First-principles data

## TaPd2 [I4/mmm]
r²SCAN+SOC results
formation energy from the elements: -0.5 eV atom⁻¹

## VMnAl2(110) surface [F-43m], 8.3-Å-thick slab
r²SCAN+rVV10 results
remark: doubtful
maximum site-projected spin moment: 3.362 μ_B

## Sr3Ca3As4P2 [P-62m]
BEEF-vdW results
remark: doubtful: it includes the strain energy of another functional's geometry
formation energy referenced to the P-62m phases of Ca3As2P and Sr3As2P: 11.96 meV per atom

## zirconium orthogermanate(110) surface [I4_1/amd], 4.7-Å-thick slab
DFT-r2SCAN results
surface energy: 1.3 J/m²

## ordered Ba0.75Sr0.25O [Cmmm]
DFT-PBEsol results
ΘD (elastic): 323.8 K

## GdCuOSe [P4/nmm], Sb-for-Se substitution (SbSe), 1/8 substitution
r²SCAN+SOC results
remark: doubtful
net spin magnetic moment per cell: 55.62 μ_B
maximum site-projected spin moment: 6.725 μ_B
maximum absolute site-resolved orbital moment m_orb: 0.002 μ_B

## B-type yttrium(III) oxide(001) surface, 14.0-Å-thick slab
DFT-r2SCAN results
surface energy: 2.5 J/m²
experiment: Y2O3 (monoclinic, C2/m): mean surface energy 2.78 J/m² (surface enthalpy)

## CaLa2Zn [P4mm], neutral vacancy on the La sublattice (VLa) (13-fold site), 32-atom host supercell
r²SCAN+D3(BJ)-ATM+SOC results
average DOS within approximately ±0.4 eV of the Fermi level: 1.092 states/eV per atom

## ScTiSnN [P6_3mc], neutral vacancy on the Ti sublattice (VTi), 32-atom host supercell
DFT-PBEsol results
average DOS within approximately ±0.4 eV of the Fermi level: 0.419 states/eV per atom

## AgBr3 [R-3m]
DFT-HSE06 results
calculated E_gap: 1.2 eV

## Rb2CdFCl3(100) surface [Immm], 11.1-Å-thick slab
DFT-HSE06 results
surface energy: 0.2 J/m²

## tribarium silicate [I4/mcm], Cs-for-Ba substitution (CsBa) (8-fold site), 1/12 substitution
DFT-PBEsol results
substitution energy: 4.0 eV

## tellurium(IV) oxide(100) surface [Ima2], 10.4-Å-thick slab
MACE-MPA-0 (machine-learned potential) results
remark: doubtful: the cells may differ in a second way, such as a distortion that only some of them made, so their differences needn't come from the stated change
surface energy: 0.3 J/m²

## Ga3N2P [Imm2], (100) surface, 10.2 Å film
PET-OMAD-S (machine-learned potential) results
surface energy: 1.0 J/m²

## BaSr2AlO [Pmmm], neutral vacancy on the Sr sublattice (VSr), 30-atom host supercell
DFT-PBEsol results
average DOS within approximately ±0.4 eV of the Fermi level: 0.709 states/eV per atom

## Sc2Mn3Zn2Cd2 [Fmm2]
DFT-r2SCAN results
average DOS within approximately ±0.4 eV of the Fermi level: 0.625 states/eV per atom

## Rh2CuAl3(110) surface [P4/mmm], 8.3-Å-thick slab
vdW-DF-cx results
average DOS within approximately ±0.2 eV of the Fermi level: 0.496 states/eV per atom

## Pb3Hf2SnO9 [P3m1], neutral Hf vacancy (site 2 of 2), 30-atom cell, from the pure elements
DFT-r2SCAN results
formation enthalpy: 16.8 eV

## ordered Cd0.5Hg0.5Se [P3m1], neutral Cd-on-Hg antisite defect (CdHg) (site 2 of 3), 36-atom cell, μi = μi(pure element)
DFT-HSE06 results
remark: doubtful: it includes the strain energy of another functional's geometry
formation enthalpy: -0.9 eV

## Mg2InN [P6_3/mmc]
PET-OMAD-S (machine-learned potential) results
elastic stiffness constant C44: 12.29 GPa
ν (Hill average): 0.291

## Li2H6PtO6 [P-3], 2D sheet, 2-layer-thick film
HSE06+D3 results
energy of cleavage: 0.8 J/m²

## Zr2TiGa2 [P4/mbm]
PET-OMat-S (machine-learned potential) results
remark: without LO-TO splitting
highest Γ-point phonon frequency: 262 cm⁻¹

## Sr2PdIn2(001) surface [C2/m], 11.0-Å-thick slab
r²SCAN+SOC results
remark: doubtful
average DOS within approximately ±0.2 eV of the Fermi level: 0.690 states/eV per atom

## Cu2CdSiS2Te2 [Fmm2], Bi-for-Te substitution (BiTe), 1/8 substitution
PBEsol+D3 results
calculated HOMO-LUMO energy gap ΔEHL: 0.000 eV

## CoNi2Al2, (10-11)-oriented slab, thickness t ≈ 9 Å (ordered-cell indices), Si substitution at the outermost Al sites
DFT-PBEsol results
average DOS within approximately ±0.2 eV of the Fermi level: 0.872 states/eV per atom
spin polarisation near the Fermi level: -19.87 %
maximum site-projected spin moment: 0.503 μ_B

## CdZnSSe [Pmm2], Li-for-Zn substitution (LiZn) (site 2 of 3), 1/6 substitution
DFT-r2SCAN results
substitution energy: 0.4 eV

## D03 triiron aluminide
DFT-PBEsol results
average DOS within approximately ±0.4 eV of the Fermi level: 1.047 states/eV per atom
spin polarisation near the Fermi level: -18.41 %
maximum site-projected spin moment: 2.351 μ_B
experiment: ordered moment 2.18 μB (DO3, for Fe, 300 K, Fe_II site, spin moment, corrected to perfect atomic order)

## ScRu4Sn3 [I4/mmm]
DFT-r2SCAN results
formation energy from the elements: -0.4 eV atom⁻¹

## Ti6Pt7Al16 [Fm-3m], Si-for-Al substitution (SiAl) (13-fold site), 1/16 substitution
mBEEF results
substitution energy: 1.4 eV

## CoPt2Al4(0001) surface [R-3m], 13.5-Å-thick slab
DFT-HSE06 results
average DOS within approximately ±0.2 eV of the Fermi level: 0.123 states/eV per atom

## Ag2CdSiSe2Te2 [Fmm2]
SevenNet-0 (machine-learned potential) results
remark: without LO-TO splitting
highest Γ-point phonon frequency: 361 cm⁻¹

## Y3Pd3Si2Ge [P-62m]
LAK results
average DOS within approximately ±0.4 eV of the Fermi level: 0.489 states/eV per atom